Sc4Pt5Zn (space group P4/mmm)
functional: r2SCAN
volume: 17.0 Å³ per atom

orthorhombic Cs-Au-Pb compound CsAuPb2 (space group Cmcm, orthorhombic)
functional: r2SCAN
volume: 35.0 Å³ per atom